Calculated properties

An O atom (bonded to 4 In; 2.63 Å from the defect) at an O vacancy holding one H (charge -1; as H on metal; the missing O was bonded to 2 In and 2 Zn; nearest metals Zn at 1.9 Å, In at 2.1 Å, In at 2.3 Å, Zn at 2.7 Å and Zn at 3.2 Å) in amorphous In-Zn oxide (In:Zn = 1:2) was studied in HSE06 on r²SCAN geometries (remark: such values missed their lab check; a learned potential made the glass; it may ionize in a larger cell; metals trap two of the electrons, and in HSE06 such forms are almost never as stable as charge +1), where its oxygen-17 quadrupolar coupling C_Q equals 2.49 MHz.

Within DD-RSH-CAM, the Na interstitial in cubic ordered Mg$_{0.25}$Zn$_{0.75}$Se (space group P-43m, #215) (alloy with an ordered atomic arrangement) (remark: a lower state may be missing; this method missed its lab check) is found to have a most positive stable charge of 1 e and a lowest thermodynamically stable charge state of 0.00 e.

Within harmonic transition-state theory on RPBE//rev-vdW-DF2, Ru(C2H4)Cl3* → RuCl3* + C2H4* on Al/Ru-terminated RuAl(110) is found to have a log10 of the forward rate coefficient in s⁻¹ at 200 °C of 11.6, a log10 of the forward rate coefficient in s⁻¹ at 300 °C of 11.9, a log10 of the forward rate coefficient in s⁻¹ at 400 °C of 12.1 and a log₁₀(k_−1/s⁻¹), reverse step, per site with θ = 1 for each reacting adsorbate, T = 300 °C of 12.6.

Within optB88-vdW//rev-vdW-DF2, the reaction MoH2Cp2* → MoH2(cyclo[CCHCHCHCH])(Cp)* + H* on Si-terminated tetragonal MoSi2(112) precovered with 4.8 CH3 per nm² (simulation cell of 1.65 nm² in the surface plane) (remark: the same calculation in rev-vdW-DF2 missed its lab check on clean surfaces' barriers) is found to have an E$_{TS}$ − E$_{IS}$, with the adsorbed reactant as initial state of 1.67 eV and a TS energy vs. gas-phase reactant of 1.06 eV.

Within RPBE on r²SCAN geometries, substitutional La on the Ni site in amorphous Ni$_{50}$Ta$_{50}$ (mean value over the sites sampled) (remark: not checked against measurements; a learned potential made the glass; some hops differ from the host atom's; only 1 site gave a value; sites were chosen for an easy hop of the host's atom) is found to have a binding energy to a neighboring Ni vacancy (positive = attractive) of 0.46 eV.

Within PBEsol on r²SCAN+rVV10 geometries, a wurtzite Al$_{0.67}$Sc$_{0.33}$N(0001) capacitor with short-circuited Pt(111) electrodes (8 cation planes thick, ordered alloy with zigzag chains of the rarer cation, fcc Pt strained to fit the film, abrupt single-domain model, with Ti in place of the metal of the electrode's first plane at its top interface, at the top electrode) (remark: the same calculation in r2SCAN+rVV10 missed its lab check; an electrode reconstructed; includes any change in the interface's bonding) is found to have an n-type Schottky barrier for P away from the electrode relative to P toward it of -0.19 eV.

Within r2SCAN meta-GGA, migration of the He interstitial in orthorhombic ZrSi$_2$ (space group Cmcm, #63) (transition state (highest barrier) for (010) in-plane diffusion, He surrounded by 1 Zr and 2 Si, host Si off its lattice positions) is found to have an energy ħω of the lower of the two He modes transverse to the diffusion path (frozen lattice) of 57 meV and a higher vibrational energy ħω of He perpendicular to the migration path (host atoms fixed) of 88 meV.

An H atom (neighbours Ga at 1.68 Å (which has 4 O), In at 2.02 Å (5 O); nearest O at 2.60 and 2.85 Å) at an O vacancy holding one H (charge 0; as H on metal; the missing O was bonded to 1 In, 1 Ga and 1 Zn; nearest metals In at 1.9 Å, Ga at 1.9 Å, Zn at 2.3 Å, Ga at 3.5 Å and Ga at 3.7 Å) in amorphous In-Ga-Zn-O (In:Ga:Zn = 1:4:1) was studied in HSE06 on r²SCAN geometries (remark: not checked against measurements; a learned potential made the glass; it may ionize in a larger cell; this form is never the stable one in HSE06), where its ¹H isotropic hyperfine coupling constant equals 48 MHz, its ¹H hyperfine coupling tensor principal component (smallest in magnitude) equals 41.0 MHz, its ¹H hyperfine interaction along the principal axis of second-strongest coupling equals 41.4 MHz and its ¹H A-tensor principal value (largest by absolute value) equals 61.4 MHz.

The band of the Si-H stretch of SiH2 bonded to Cl and Ge (the lower in wavenumber of 2 such; one mode per cell) at the reacting site after the step SiH2Cl2(g) → SiH2Cl* + Cl* (at two bonded surface atoms (bare Si and bare Ge)) on Si(110) slab with H atoms on the remaining surface sites (lateral cell size 1.3 nm²) was studied in rev-vdW-DF2 (remark: the product may have lower forms), where its harmonic wavenumber equals 2130 cm^-1.

Zr(NMe2)4 adsorbed on β-Si3N4(0001) with 6.0 OH and 6.0 NH per nm² (coverage 0.67 per nm², reacted: ZrC8H25N4 (with H from the surface, on O)) was studied in ωB97M-V//r²SCAN+rVV10 (remark: not checked against measurements; the surface is metastable, as it has a lower form; other products may be lower), where its reactive adsorption energy from the gas (negative if exothermic) equals -2.21 eV.

Within r2SCAN meta-GGA, an As dopant on a N site adjacent to a Be dopant on a Ga site in α-GaN (charge -1, atom: As with 1 Be at 2.12 Å and 3 Ga at 2.26 Å, part of the defect) is found to have a ground-state q$_{Bader}$(As) of -1.10 e.

Within HSE06 hybrid DFT, a Si dangling bond backed by two O and one Si near the SiO$_2$/Si(110) interface (1.4 Å into the amorphous SiO2 from interface 1, total charge 0, reaction: Si• + NH3 → Si-NH2 + H) (remark: one path at one site in one model; the bonds that change differ from those named; the released atom ends up bonded, not free; only one step of a longer route, starting from an intermediate; not checked against measurements) is found to have a transition-state energy, E$_{TS}$, with the bare neutral dangling bond and NH$_3$ in the gas phase as the energy zero of 0.51 eV.

a free-standing (010) film of 10 cation layers cut from θ (C2/m) Al2O3 (indexed on a 11.8 × 2.9 × 5.6 Å cell, with 3 H2O taken up on each face per 64 Å² cell) was studied in r²SCAN+rVV10 (remark: not checked against measurements; sensitive to the arrangement of H), where its unsigned vacuum potential jump ΔV$_{vac}$ between opposite faces equals 0.00 eV and its ionisation energy change ΔIE from the bare film (bulk band-edge reference, two-face average) equals -1.10 eV.

A substitutional N impurity adjacent to a substitutional Sn impurity in diamond-cubic Ge (total magnetic moment 1 μB for q = 0 and 0 μB for q = -1) was studied in DD-r²SCAN (remark: such values missed their lab check), where its E$_{em}$ for electron capture at q = 0 (vertical, if radiative) equals 0.17 eV and its vertical photoionisation energy for hole release from charge state 0 equals 0.54 eV.

Within ωB97M-V//r²SCAN+rVV10, the etch reaction AlF3(s) + Htfac(g) → AlF2(tfac)(g) + HF(g) (tfac = trifluoroacetylacetonate) of AlF$_3$ bulk phase (space group R-3c) (remark: only r2SCAN+rVV10 has a lab check's verdict) is found to have an overall reaction energy, normalized per atom removed of 2.20 eV.

An Al dopant on a Si site adjacent to antisite Si on the Hf sublattice in hafnon (HfSiO$_4$) (charge -2, C1 symmetry, local vibrational mode: the highest of 2, in a phonon gap) was studied in HSE06 at r²SCAN's lattice (remark: its lab check passed, but had no case like this), where its harmonic wavenumber equals 821 cm^-1.

the protolytic elimination of HI from Hf(OH)$_3$I + H$_2$O to form Hf(OH)$_4$ in the gas phase was studied in transition-state theory with Eckart tunneling on ωB97M-V//ωB97X-D3(BJ) (remark: this method missed its lab check on rates), where its log10 of the high-pressure-limit rate constant (cm³ molecule⁻¹ s⁻¹) at 100 °C equals -16.6, its log10 of the high-pressure-limit rate constant (cm³ molecule⁻¹ s⁻¹) at 200 °C equals -15.9, its log10 of the high-pressure-limit rate constant (cm³ molecule⁻¹ s⁻¹) at 300 °C equals -15.4 and its log10 of the high-pressure-limit rate constant (cm³ molecule⁻¹ s⁻¹) at 400 °C equals -15.0.

A Ga atom (neighbours O at 1.78, 1.82, 1.87 and 1.95 Å; nearest metal Ga at 2.75 Å; 2.37 Å from the defect) at an O vacancy (charge +2; the missing O was bonded to 1 In and 2 Ga; nearest metals Ga at 2.4 Å, In at 2.5 Å, Ga at 2.5 Å, Zn at 2.9 Å and Zn at 3.3 Å) in amorphous In-Ga-Zn-O (In:Ga:Zn = 1:3:2) was studied in HSE06 ΔSCF on r²SCAN geometries (remark: not checked against measurements; a learned potential made the glass; without the cell's charged background, about 0.2 eV higher per unit of positive charge), where its XPS chemical shift ΔE$_b$ of the Ga 2p level relative to its mean in the defect-free film equals 0.49 eV.

Within r²SCAN+rVV10//rev-vdW-DF2, Al(C2H5)3 adsorbed on Al/Rh-terminated RhAl(110) precovered with 5.9 Cl per nm² (1.01 nm² cell) (remark: the same calculation in rev-vdW-DF2 missed its lab check on clean surfaces; the layer rearranges into a higher form than its reference, and a lower one may exist; it may split as it lands) is found to have an adsorption energy E$_{ads}$ (negative = bound) of -1.22 eV.

Si–H bond cleavage in Si(SiH$_3$)$_3$-H (Si cluster model) by H2O in aqueous solution (direct pathway with no adduct intermediate, in pure water, 6 extra water molecules treated explicitly) was studied in ωB97M-V/SMD//B3LYP-D4 (remark: this method missed its lab check), where its ΔG$_{RC}$ relative to isolated reactants (T = 25 °C) equals 19.9 kJ mol⁻¹, its activation free energy ΔG‡ for Si–H scission with Si–O bond formation and 4 H transfers at 25 °C (referenced to infinitely separated reactants) equals 141.6 kJ mol⁻¹ and its free energy of the product complex with respect to the isolated reactants at 25 °C equals -14.7 kJ mol⁻¹.

Within r2SCAN meta-GGA, the Ti_Rh + H_i defect complex in cubic Rh (space group Fm-3m, #225) (cell with 108 lattice sites, defect–defect distance 4.27 Å, 1 bridging host atom, H 6-fold coordinated to Rh) is found to have a relaxation volume change ΔV$_{rel}$ on pairing of -0.1 Å^3, a largest displacement among the host lattice atoms of 0.06 Å, a QTAIM atomic charge q(Ti) of 1.53 e, a closest Ti-Rh contact of 2.66 Å, a displacement of Ti from the ideal lattice site of 0.01 Å and a QTAIM atomic charge q(H) of -0.08 e.

Within G0W0@ωB97X-D3(BJ)//ωB97X-D3(BJ), gaseous RuS (name: ruthenium monosulfide) (remark: not checked against measurements) is found to have an electron binding energy of occupied level 1, numbered downward from the highest with degenerate levels taken together of 8.1 eV, an electron binding energy of occupied level 2, numbered downward from the highest with degenerate levels taken together of 8.1 eV, an electron binding energy of occupied level 3, numbered downward from the highest with degenerate levels taken together of 8.3 eV, an electron binding energy of occupied level 4, numbered downward from the highest with degenerate levels taken together of 9.3 eV, an electron binding energy of occupied level 5, numbered downward from the highest with degenerate levels taken together of 9.7 eV and an electron binding energy of occupied level 6, numbered downward from the highest with degenerate levels taken together of 10.3 eV.

An In atom (bonded to 6 O; to 5 O without the defect; 3.59 Å from the defect) at an O vacancy holding one H (charge -1; as H on metal; the missing O was bonded to 3 In and 1 Zn; nearest metals In at 1.6 Å, In at 2.0 Å, Zn at 2.3 Å, In at 2.7 Å and In at 3.6 Å) in amorphous In-Zn-O with In:Zn = 1:3 was studied in HSE06 on r²SCAN geometries (remark: such values missed their lab check, which had only other elements; a learned potential made the glass; it may ionize in a larger cell; metals trap two of the electrons, and in HSE06 such forms are almost never as stable as charge +1; the sign means little, as η is near 1), where its QCC C_Q for In-115 equals -232 MHz.

Within HSE06 hybrid DFT, the fluorine-on-oxygen substitutional defect in amorphous indium-gallium-zinc oxide (In:Ga:Zn molar ratio of 10:1:1) (at the oxygen site with four indium nearest neighbours at 2.15, 2.15, 2.21 and 2.21 Å prior to defect formation) (remark: a learned potential made the glass; not checked against measurements; one site in one model) is found to have a Fermi level, counted upwards from the conduction band minimum, at which the ion takes two electrons and parts into a neutral O vacancy and a distant ion (charge +1) of 0.79 eV.

A Si dangling bond (backed by three Si, a centre of the Pb family) with added SH near the interface of Si(001) surface covered with Si$_4$O$_5$N$_2$ (in the silicon, 0.9 Å away from interface 1) was studied in HSE06 hybrid DFT (remark: one site in one model; the passivant also bonds to other atoms), where its net magnetic moment (spin only) in charge state +1 equals 1 μ_B and its max. Hirshfeld spin per atom (Si, q = +1) equals 0.16 μ_B.

Within r2SCAN meta-GGA, a Sb dopant on a Si site adjacent to the O interstitial in zinc-blende Si$_{0.5}$Ge$_{0.5}$ (ordered alloy, q = -1) (remark: such values missed their lab check; one k-point can split like atoms by about 0.3 eV) is found to have an initial-state Ge 2p BE shift vs. pristine bulk (one atom, 2.4 Å from defect center) of -0.19 eV, an initial-state Ge 2p BE shift vs. pristine bulk (one atom, 2.5 Å from defect center) of -0.20 eV, an initial-state Si 2p BE shift vs. the perfect crystal (avg. of 2 atoms, 2.5 Å from defect center) of -0.16 eV, an initial-state Ge 2p BE shift vs. pristine bulk (one atom, 2.6 Å from defect center) of 0.06 eV, an initial-state Si 2p BE shift vs. pristine bulk (one atom, 3.2 Å from defect center) of -0.33 eV and an initial-state Ge 2p core-level binding-energy shift relative to the perfect crystal (single atom 3.7 Å from the defect center, lower value of the 2 inequivalent sites at that distance) of -0.82 eV.

Within ωB97M-V/C-PCM//B3LYP-D4, Si-Si bond cleavage by aqueous HF in the Si(OH)$_3$-Si(SiH$_3$)$_2$GeH$_3$ cluster model of SiGe (explicit solvation by 3 further H2O, 1 mol dm⁻³ etchant, by an associative mechanism) (remark: this method missed its lab check; in ωB97M-V/SMD it lies below a neighboring minimum, so is no barrier from that side) is found to have a Gibbs free energy change at 25 °C from the isolated reactants to the third transition state (transfer of hydrogen) of 34.0 kJ mol⁻¹.

Within r²SCAN+rVV10, the band of the rock of CH3 bonded to Pt (the lower in wavenumber of 2 such; one mode per cell) at the reacting site after the step Pt(MeCp)Me3 → Pt(MeCp)Me2* + Me* on clean Mo(110) (lateral cell size 1.1 nm²) (remark: not checked against measurements; other bonds also changed, which the equation doesn't show; the product may have lower forms) is found to have an out-of-plane IR intensity per cell of 0.6 km/mol.

beryllium-doped ZnO, hexagonal BN-like polymorph with planarity enforced, 25% cation-site doping (epitaxially strained to the (0001) plane of the wurtzite phase at +1% biaxial strain, single Zn$_{36}$Be$_{12}$O$_{48}$ SQS) was studied in HSE06 on r²SCAN+rVV10 geometries (remark: this method missed its lab check), where its theoretical electronic band gap (counting any defect levels) equals 3.52 eV.

Ir on Ga's site in CuAu-I ordered InGaAs2 (space group P-4m2) (In and Ga in alternate (001) planes (the real alloy is mostly random), charge +2, atom: As with 1 Ir at 2.37 Å, 1 Ga at 2.56 Å and 2 In at 2.70 Å, 2.4 Å from the defect) was studied in r²SCAN ΔSCF (remark: such values missed their lab check; one k-point can split like atoms by about 0.3 eV; less sure, as charge may have moved towards the hole), where its As 3d binding energy shift with respect to the pristine bulk equals 0.66 eV and its core-hole screening component of the arsenic 3d XPS chemical shift vs. the defect-free crystal equals -0.22 eV.

A Pt dopant on a Zn site in wurtzite ZnO (space group P6$_3$mc, #186) (M$_{tot}$ = 0 μ_B at q = 0, M$_{tot}$ = 1 μ_B at q = -1, metastable state at q = 0) was studied in HSE06 hybrid DFT, where its (1-/0) acceptor level above the valence band equals 2.25 eV and its (1-/0) acceptor level below the conduction band equals 0.29 eV.

A F dopant on an O site adjacent to a Sc dopant on a Hf site in monoclinic HfO$_2$ (space group P2$_1$/c, #14) (minimum-energy configuration at every charge state) was studied in HSE06 hybrid DFT (remark: the supercell may bias an open shell's anisotropy; not checked against measurements), where its lowest principal value of the force dipole tensor at defect charge q = -1, Fermi level at the top of the valence band (positive when it dilates the crystal) equals -1.1 eV, its intermediate principal value of the elastic dipole tensor (positive = expansive) for charge state -1, Fermi level at the VBM equals -0.3 eV and its maximum eigenvalue of the elastic dipole tensor P$_{ij}$ for q = -1 and E$_F$ = E$_{VBM}$ (positive = expansive) equals 6.8 eV.